Calculated properties

Cs₂NaNiPd₂RhTe₆ [C2/m, monoclinic], temperature: 300, bands: hse06, carriers: holes, doping: 19 / r²SCAN's bands fitted to HSE06's (with spin-orbit coupling) / band gap of the bands used, in HSE06 with spin-orbit coupling 0.95 eV
Ag₂MgSnTe₄ [I4̄, tetragonal], temperature: 900, bands: hse06, carriers: electrons, doping: 19 / r²SCAN's bands fitted to HSE06's (with spin-orbit coupling) / band gap of the bands used, in HSE06 with spin-orbit coupling 0.90 eV
InGa₅N₆ [Pmc2₁, orthorhombic], temperature: 300, bands: hse06, carriers: holes, doping: 19 / r²SCAN's bands fitted to HSE06's (with spin-orbit coupling) / band gap of the bands used, in HSE06 with spin-orbit coupling 2.61 eV
ZnSb₂ [P2₁/c, monoclinic], temperature: 300, bands: hse06, carriers: holes, doping: 19 / r²SCAN's bands fitted to HSE06's (with spin-orbit coupling) / band gap of the bands used, in HSE06 with spin-orbit coupling 0.80 eV